First-principles data

We ran DFT-r2SCAN on the cobalt indium tantalum sulfide CoInTaS$_3$ (No. 11) and found that its site-resolved magnetic moment (Co) is 1.41 Bohr magnetons and its site-resolved magnetic moment (Ta) is -0.15 Bohr magnetons.
We ran DFT-r2SCAN on BaPdAuZn intermetallic (No. 160) and found that its mean net atomic charge of Ba from Bader analysis is 1.29 e, its mean net atomic charge of Pd from Bader analysis is -0.70 e, its mean net atomic charge of Au from Bader analysis is -0.88 e and its mean net atomic charge of Zn from Bader analysis is 0.29 e.
When EuCdP$_2$O$_7$ (No. 2) is calculated with DFT-HSE06, the calculated band gap E$_g$ is 1.57 eV.
When Ni$_2$AuZn$_8$ intermetallic (No. 12) is calculated with DFT-r2SCAN, the Fermi-level density of states g(E$_F$) in the presence of SOC is 0.29 per eV per atom.
We ran DFT-r2SCAN on Ca$_3$Pd$_2$Au intermetallic (No. 65) and found that its Drude plasma frequency is 5.00 eV, its Fermi velocity v$_F$ (rms) is 8.93 ×10⁵ m/s, its ρ$_{0λ}$ product is 18.6 ×10⁻¹⁶ Ω m², its ħω_p,min is 4.87 eV, its ħω_p (max) is 5.21 eV and its ρ$_{0λ}$ along the best axis is 16.4 ×10⁻¹⁶ Ω m².
When Zr$_3$Zn$_2$Ga intermetallic (No. 65) is calculated with DFT-r2SCAN, the ε$_2$ at 3 eV excluding the intraband (Drude) term is 16 and the ε$_2$ at 5 eV excluding the intraband (Drude) term is 9.0.
We ran DFT-HSE06 on Ba$_4$PdSI$_2$ (No. 10) and found that its largest sphere-integrated Ba moment magnitude is 0.10 Bohr magnetons.
We ran DFT-r2SCAN on the 189Os Mössbauer spectrum of Cd2Os2O7 (Fd-3m) and found that its Os Mössbauer isomer shift with respect to the ¹⁸⁹Ir source is -0.02 mm/s.
We ran r²SCAN+rVV10 on Sc$_2$Cl$_3$ (scandium sesquichloride) (No. 12) and found that its energy separation ΔE to the next valence band is 0.21 eV.
We ran DFT-r2SCAN on PbGa2Sb2O7 (R32) and found that its energy above the hull (EAH) is 48 meV per atom, its cohesive energy per atom is 4.41 eV atom⁻¹, its D$_{calc}$ is 5.69 g/cc and its formation enthalpy with spin-orbit coupling is -1.588 eV atom⁻¹.
We ran DFT-r2SCAN on SiO$_2$ (silica) (No. 12) and found that its 3p-projected electron count per Si site in the occupied bands is 0.9, its centre of gravity of the occupied Si 3p states with respect to the top of the valence band is -4.64 eV, its 2p-projected electron count per O site in the occupied bands is 5.2 and its centre of gravity of the occupied O 2p states with respect to the top of the valence band is -2.78 eV.
We ran r²SCAN+SOC on NaNb$_2$PS$_{10}$ (No. 15) and found that its spin-splitting energy ΔE (VB) is 0.00 meV, its valence-band spin-splitting coefficient α is 0.00 eV Å, its spin-splitting energy ΔE (CB) is 0.00 meV and its conduction-band spin-splitting coefficient α is 0.00 eV Å.
We ran r²SCAN+U on Ca$_2$CoSbO$_6$ (No. 14) and found that its total magnetic moment per atom is 0.00 μB per atom.
We ran DFT-r2SCAN on filled skutterudite LaRu4As12 (Im-3) and found that its ratio of absorption cross-section to particle volume for a small sphere suspended in water at wavelengths of 400 to 700 nm is 5.6 μm²/μm³ and its ratio of absorption cross-section to particle volume for a small sphere suspended in water at wavelengths of 700 to 1350 nm is 1.4 μm²/μm³.
When the 121Sb Mössbauer spectrum of Ba2Ni3Fe8Sb2O22 (C2/m) is calculated with DFT-r2SCAN, the Sb Mössbauer shift δ (w.r.t. InSb) is 7.44 mm/s, the electric quadrupole interaction parameter eQV_zz for antimony is -1.20 mm/s, the antimony electric field gradient (V$_{zz}$) is 2.73 ×10²¹ V/m² and the EFG asymmetry (Sb) is 0.52.
We ran r²SCAN+rVV10 on C10H8Br2N2Pb (C2/c) and found that its hole effective mass along a direction 10° from [101] is 2.0 m₀, its m$_h$* along b is 3.2 m₀ and its hole effective mass along a direction 26° from [10$\bar{1}$] is 4.6 m₀.